Simulation summary

Calculations on a Ga atom (bonded to 4 O; 3.37 Å from the defect) at interstitial H (charge -1; as a hydroxyl; nearest metals Zn at 2.3 Å, In at 2.5 Å, In at 2.6 Å, In at 2.7 Å and In at 2.9 Å) in a-InGaZnO4 cooled at a rate of 270 × 10¹² K/s with r2SCAN (remark: such values missed their lab check; a learned potential made the glass; metals trap two of the electrons, and in HSE06 such forms are almost never as stable as charge +1) yield a ⁷¹Ga quadrupolar coupling constant C_Q of 11.9 MHz and a quadrupolar asymmetry parameter ηQ of 0.61.